Computed values

* Hf₃MoC₄ (R3̄m, No. 166), neutral C vacancy defect (next to 3 Hf and 3 Mo), calculated in a cell of 32 atoms: DFT-PBE density of states within about 0.4 eV of the Fermi level 0.238 states/eV per atom
* Co2B (I4/mcm), (101) surface, 6.4 Å film: WC (remark: doubtful: it includes the strain energy of another functional's geometry) surface energy 3.08 J/m²
* FePt2Hg (P4/mmm), neutral Pt vacancy, 32-atom cell, from the pure elements: MACE-MPA-0 (machine-learned potential) defect formation energy 1.30 eV
* LuF3 (P-3m1), (11-20) surface, 5.8 Å film: PW91 calculated band gap 6.38 eV
* GaAl2As2P (Cm), (010) surface, 6.0 Å film: HSE06@PBE electron affinity 4.76 eV
* ZnSnAs₂ (zinc tin arsenide) (P3m1, No. 156), (112̄0) surface plane, 6.3 Å thick film: DFT (LDA) work function 5.19 eV
* Co2NiSi6 (I4/mmm), (100) surface, 3.8 Å film: DFT-PBE mean distance to the nearest neighbour 2.294 Å, distance between the film's outermost nuclei 2.097 Å, shortest distance between two atoms 2.273 Å
* Li₄GeS₄ (lithium thiogermanate) (Cmcm, No. 63): DFT-PBE static permittivity 8.6
* A15 Nb₃Pb, neutral H in an interstitial position, calculated in a cell of 32 atoms: DFT (r2SCAN) density of states within about 0.4 eV of the Fermi level 1.006 states/eV per atom
* Fe3Al (Fm-3m), (110) surface, 8.1 Å film: DFT-PBE work function 4.72 eV
* WZ indium phosphide, (101̄0) surface plane, 14.4 Å thick film: DFT-PBEsol surface energy 0.59 J/m² [experiment: InP (F-43m): surface energy 0.86 J/m² ((110) face, fracture surface energy)]
* Na2AgBi3S6 (P-1), neutral Bi-on-Na antisite, 24-atom cell, from the pure elements: DFT (r2SCAN) (remark: doubtful: it includes the strain energy of another functional's geometry) defect formation energy 3.64 eV
* TaTiNb2O8 (Pmmm): DFT (r2SCAN) calculated band gap 0.00 eV
* BaTi₂As₂O (P4/mmm, No. 123), neutral interstitial Ti, 24-atom cell, chemical potentials of the pure elements: SevenNet-0 (machine-learned potential) defect formation energy 1.05 eV
* Ca₃Ag₃As₂P (P6̄, No. 174): PET-MAD-S 1.6 (machine-learned potential) bulk modulus 66 GPa
* Mg3SSe2 (P-3m1): DFT (r2SCAN) volume 19.4 Å³ per atom
* Sr2VO4, (001) film, about 13 Å thick, with Ba for the outermost Sr: DFT (LDA) net moment 0.11 μB per atom
* Al₃GaO₆ (Cm, No. 8): PBE+D3(BJ) (remark: doubtful: it includes the strain energy of another functional's geometry) energy of mixing from Ga2O3 and Al2O3 in the C2/m structure 8.135 meV/atom
* Hf2N2ClBr (R3m), neutral Hf vacancy (site 2 of 2), 24-atom cell: DFT (LDA) calculated widest gap near the Fermi level 2.110 eV, calculated gap between filled and empty levels 0.045 eV
* Al₃AsSb₂ (P4̄m2, No. 115), neutral interstitial Al, 24-atom cell, chemical potentials of the pure elements: MACE-MPA-0 (machine-learned potential) defect formation energy 1.59 eV
* Si₃CGe₂ (Imm2, No. 44), (100) surface plane, 9.0 Å thick film: DFT-PBEsol ionization potential 4.88 eV
* Ge₃Sb₂Se₂STe₃ (Cm, No. 8): DFT (r2SCAN) (remark: doubtful: the cell and its end members may not have kept one structure) energy of mixing from Ge3Sb2Se3Te3 and Ge3Sb2S3Te3 in the Cm structure 8.960 meV/atom
* TiMoCo₂Si₂ (Pmn2₁, No. 31): SevenNet-0 (machine-learned potential) (remark: without LO-TO splitting) top optical phonon 382 cm⁻¹
* BiSb₃S₃Te₃ (R3m, No. 160): PBE+D3(BJ) lattice constant a 4.114 Å, lattice constant c 56.94 Å